Calculated properties

formula  space group  system  theory  mean atomic volume [Å3/atom]
SrBeTiPb2  P4/nmm, No. 129  under biaxial strain of +1.5% in the (001) plane  PET-OMat-S (machine-learned potential)  25.3